First-principles data

amorphous Si3N4 with 4.3 NH2 and 4.3 NH per nm², etch step (*N)3SiF + H2O(g) → (*N)2SiF(OH) + *NH (H2O breaking the Si-N back bond), one Si at the site coordinated before the step to F at 1.59 Å and N at 1.73, 1.76 and 1.78 Å, 1.16 nm² simulation cell / RPBE//r2SCAN+rVV10 (remark: r2SCAN+rVV10 missed its lab check on barriers; its edge-sharing tetrahedra may be unusually reactive; one patch of a glass that a learned potential made; one site of one small amorphous model; the surface is metastable, as it has a lower form) / activation energy E$_{a}$, referenced to the adsorbed state: 1.14 eV / transition-state energy relative to the separated reactants: 0.94 eV / E$_{b}$,rev: 2.00 eV
cubic gallium arsenide, Sn$_{i}$ defect, at the lowest point of the migration energy curve / DFT (r2SCAN) (remark: a rival form or path lies close; this method missed its lab check) / relaxation volume ΔV$_{rel}$ of the +2 charge state, Fermi energy at the valence band edge: 34.5 Å3 / relaxation volume in charge state +2 with the Fermi level at the conduction band minimum: 70.0 Å3
clean Mo(110) single-crystal surface, ordered monolayer of the carboxylic acid C19H38O2 (R-COOH → RCOO* + ½ H2, R = octadecyl), molecules packed at 3.58 per nm², 1 to a cell / BEEF-vdW on rev-vdW-DF2 geometries (remark: not checked against measurements) / work function of the bare surface: 4.79 eV
the gas-phase dissociative electron attachment e⁻ + MoOCl2 → MoCl2 + O⁻ / B2GP-PLYP-D3(BJ)//ωB97X-D3(BJ) (remark: not checked against measurements) / thermochemical reaction threshold ΔE(0 K): 5.52 eV
O vacancy with 2 added H atoms near the amorphous SiO$_{2}$/amorphous InGaZnO$_{4}$ interface, distance from interface 1 into the amorphous SiO$_{2}$: 5.6 Å / DFT (r2SCAN) (remark: one site in one model; the passivant doesn't stay bonded at the defect; includes a wider rearrangement of the stack; an unsure charge correction; not checked against measurements) / binding energy of 2 H relative to free atoms (positive = bound), with the Fermi level at the valence band maximum of amorphous InGaZnO$_{4}$: 8.86 eV / binding energy of 2 H relative to free atoms (positive = bound), with the Fermi level at midgap of amorphous InGaZnO$_{4}$: 7.35 eV / total binding energy with respect to 2 isolated H atoms (positive = stable), Fermi level at the a-InGaZnO$_{4}$ conduction band edge: 5.84 eV
interstitial O in the subsurface of Al-terminated Al$_{3}$Ta(110), least tightly bound of 3 adsorbed O per cell (4.3 per nm²), incorporated at its most favorable site up to 2.15 Å into the slab, with the others kept on the surface / rev-vdW-DF2 / magnitude of the largest host-atom displacement from all O in the simulation cell: 0.66 angstrom / energy needed to deform the host lattice to accommodate all O atoms in the cell: 1.09 eV
1H-NbS$_{2}$ monolayer, free-standing, with one top-side S point vacancy and one K atom, relaxed adsorption geometry, approach from above / rev-vdW-DF2 / Bader charge on the K atom: 0.88 e / Hirshfeld spin population of K, N↑ − N↓: 0.00 Bohr magnetons / total spin magnetic moment: 0 Bohr magnetons / minimum K–S distance: 3.53 angstrom / minimum K–Nb distance: 3.91 angstrom
InGaZnO$_{4}$ (amorphous, quench rate = 3 K/ps), In atom (bonded to 5 O; to 6 O without the defect; 2.48 Å from the defect) at an O vacancy (charge +2; the missing O was bonded to 2 In and 1 Ga; nearest metals In at 2.5 Å, In at 2.6 Å, Ga at 2.6 Å, Ga at 3.2 Å and Zn at 3.2 Å) / DFT (r2SCAN) (remark: not checked against measurements; a learned potential made the glass; without the cell's charged background, about 0.2 eV higher per unit of positive charge; with the core hole its sign may differ) / In 1s binding energy shift in the initial-state approximation, relative to the In mean in the pristine film: 0.55 eV / defect-induced initial-state shift in the In 1s binding energy of the same atom: 0.36 eV
C at the Ir(111)/N-terminated wurtzite AlN(000-1) coincidence interface, most stable interstitial site, 0.77 nm² per solute atom, 4:3 coincidence of surface unit cells, 30° in-plane rotation, strain in AlN of 1% and 1% / DFT (r2SCAN) (remark: not checked against measurements; an idealized interface, with no sites tried inside the AlN) / energy change on moving the solute from an interstitial site in bulk Ir to the segregation site: -1.71 eV
titanium–niobium neutral-atom pair in isolation, lowest electronic state found, head-on collision, vs. center-of-mass energy / scalar-relativistic MP2 (remark: not checked against measurements; less sure, as one determinant describes the pair poorly) / distance of closest approach r$_{0}$ at E = 300 eV: 0.801 angstrom
Ge(100)-(2×1):H with one H bonded to each Ge of every dimer, band of the antisymmetric N-C stretch of CH3 bonded to N (mixed with the skeletal bend at Ge bonded to three Ge and N; rock of CH3 bonded to N; one mode per cell) at the reacting site after the step Ge-H* + SiMe3(NMe2) → Ge-NMe2* + SiHMe3, cell covering 1.3 square nanometres / DFT (PBEsol) (remark: not checked against measurements; the product may have lower forms) / surface-normal component of the infrared intensity per cell: 2.4 km/mol
THF-loss channel leading to Ni(CO)$_{2}$⁻ in gas-phase DEA to Ni(CO)$_{2}$·THF, thf: tetrahydrofuran / r2SCAN-D4//ωB97X-D3(BJ) (remark: not checked against measurements; the double hybrid and the other functionals disagree) / thermochemical reaction threshold ΔE(0 K): 0.18 eV
gas-phase dissociation NEt2 → CH3CHNCH2CH3 + H, parent molecule: diethylaminyl radical / ωB97M-V//ωB97X-D3(BJ) (remark: not checked against measurements) / bond dissociation energy D_0: 1.27 eV
clean Ru(0001) vs. methylated amorphous SiO$_{2}$ as a proxy for SiOCH, with Si-CH$_{3}$ and OH densities of 2.8 and 1.4 nm⁻², initial uptake of (benzene)(1,3-cyclohexadiene)ruthenium after the inhibitor acetylacetone (enol) (100 Pa; a full layer wherever it stays), precursor pressure at the surface 10 Pa / transition-state theory on optB88-vdW//r2SCAN+rVV10 (no better than guessing on published processes) (remark: r2SCAN+rVV10 missed its lab check on sticking probabilities; first steps on ideal surfaces, not a film's selectivity; one patch of a glass that a learned potential made; the limits are for a further step that takes 1 s or no time; the slab may have a lower form; this approach missed its lab check on selectivity; uptake on Ru(0001) may be too high; uptake on SiOCH may be too low) / lower limit of the common logarithm of the Ru(0001)-to-SiOCH uptake-rate ratio at 150 °C: 2.3 / lower limit of the common logarithm of the Ru(0001)-to-SiOCH uptake-rate ratio at 250 °C: 2.1 / lower limit of the common logarithm of the Ru(0001)-to-SiOCH uptake-rate ratio at 350 °C: 2.0 / upper bound for the uptake rate on Ru(0001) relative to that on SiOCH, as log10, at 150 °C: 5.1 / upper bound for the uptake rate on Ru(0001) relative to that on SiOCH, as log10, at 250 °C: 6.9 / upper bound for the uptake rate on Ru(0001) relative to that on SiOCH, as log10, at 350 °C: 8.1
amorphous InGaO_x (In/Ga = 1/5), O atom (neighbours Ga at 1.91 Å (which has 4 O), Ga at 1.97 Å (4 O), Ga at 2.10 Å (4 O); 1.66 Å from the defect) at an O vacancy (charge +1; the missing O was bonded to 3 Ga; nearest metals Ga at 1.8 Å, Ga at 1.8 Å, Ga at 2.0 Å, Ga at 3.3 Å and Ga at 3.5 Å) / DFT (r2SCAN) (remark: a learned potential made the glass; this form is never the stable one in HSE06) / s-orbital spin population in the atom's PAW sphere: 0.011 electrons / p-projected spin density integrated over the atomic PAW sphere: 0.048 electrons
dissociative electron ionisation of an isolated CuH molecule (products: Cu, H⁺, 2 e⁻) / PBE0-D3(BJ)//ωB97X-D3(BJ) (remark: not checked against measurements) / thermochemical reaction threshold ΔE(0 K): 16.19 eV
stack of amorphous Al2O3 on SnO(001), interface #1 / HISS (remark: one small model of the interface; the same calculation in HSE06 missed its lab check) / VBO (VBM of SnO minus VBM of amorphous Al$_{2}$O$_{3}$): 3.59 eV / conduction band offset (CBO) of amorphous Al$_{2}$O$_{3}$ relative to SnO, positive if the amorphous Al$_{2}$O$_{3}$ CBM is higher: 2.52 eV
Ti(N(CH3)2)Cl adsorbed on Si-terminated C49-TiSi2(021) (axes a < c < b) / r2SCAN+rVV10//rev-vdW-DF2 (remark: the same calculation in rev-vdW-DF2 missed its lab check) / formation energy w.r.t. Ti(s) + CH$_{4}$(g) + NH$_{3}$(g) + HCl(g) + H$_{2}$(g): -1.82 eV
orthorhombic nickel monosilicide [Pnma], random vacancies on the Ni sublattice, concentration 6% on the nickel sublattice, 3.1 per 100 sites overall / DFT (PBEsol) / crystallographic density D$_{x}$: 5.92 g/cm^3 / volume change relative to the perfect crystal with the same number of lattice sites (uncertainty at least 0.5 percentage points): -1.5 %
C solute at an interstitial site of the Σ27 (1 -4 1)/(-11 -4 5) asymmetric boundary in fcc Cu, 35.4°, rank 35 among 65 sites, lowest MLIP energy first, solute density 1.23 nm⁻² / PBEsol + Landauer transport (remark: the same calculation in r2SCAN missed its lab check on pure metals' clean boundaries) / ΔRA relative to the clean boundary: 0.142 fΩ m² / ASR (area-specific resistance): 0.309 fΩ m² / average reflection probability R: 26.0 % / area-normalized Landauer conductance: 0.8392 ×10¹⁵ S/m²
gaseous Zr(CF3)(OMe)3⁺, doublet, rearranged, cation of: trimethoxo(trifluoromethyl)zirconium / ωB97X-D3(BJ) / zero-point vibrational energy (ZPVE): 3.669 eV
a Si dangling bond (backed by three C) near the interface of Al2O3 on 4H-SiC(0001), 0.8 Å into the 4H-SiC from interface 1, the Si face, (0001), of 4H-SiC against Al2O3, total charge +1, reaction: Si-H → bare Si + H in a nearby bond / HISS (remark: one path at one site in one model; the end is hardly a minimum; no saddle lies above both ends; the same calculation in HSE06 missed its lab check) / E$_{TS}$ − E$_{FS}$: 0.00 eV
amorphous Ga2O3, O atom (bonded to 2 Ga; to 3 Ga without the defect; 3.17 Å from the defect) at an O vacancy (charge 0; the missing O was bonded to 3 Ga; nearest metals Ga at 1.3 Å, Ga at 1.7 Å, Ga at 3.0 Å, Ga at 3.2 Å and Ga at 3.3 Å) / LAK on r2SCAN geometries (remark: such values missed their lab check; a learned potential made the glass; includes a lasting rearrangement of the glass) / ¹⁷O quadrupolar coupling constant C_Q: -4.67 MHz
Ti(CH$_{3}$NCH$_{2}$)_ads → Ti_ads + CH$_{3}$NCH$_{2}$_ads step on the Al-terminated Al$_{3}$Ti(110) surface / harmonic transition-state theory on rev-vdW-DF2 (remark: this method missed its lab check on barriers) / log₁₀ of the forward rate constant k$_{f}$ (s⁻¹) at 200 °C: -2.3 / log₁₀ of the forward rate constant k$_{f}$ (s⁻¹) at 300 °C: 0.3 / log₁₀ of the forward rate constant k$_{f}$ (s⁻¹) at 400 °C: 2.1 / log₁₀(k_−1/s⁻¹), reverse step, per site with θ = 1 for each reacting adsorbate, T = 300 °C: 11.0